First-principles data

Compound; System; Theory; Remark; Specific resistance added to the clean boundary's [fΩ m²]; Specific resistance [fΩ m²]; Mean electron reflection probability [%]; Landauer conductance per area [×10¹⁵ S/m²]
B at the Σ5 (310)[001] symmetric tilt grain boundary in fcc Cu; interstitial occupancy, solute areal density of 2.47×10¹⁴ cm⁻²; LAK + Landauer transport; "the same calculation in r2SCAN missed its lab check on pure metals' clean boundaries; may not be converged"; 0.082; 0.239; 21.4; 0.8967
aluminum at the (110) twist boundary (Σ3) of bcc molybdenum; Mo-site substitution, solute areal density 2.37 nm⁻²; r²SCAN + Landauer transport; "this method missed its lab check on pure metals' clean boundaries; the solute hardly binds there; the solute's site lies off the boundary plane; may not be converged"; 0.189; 0.949; 52.3; 0.5515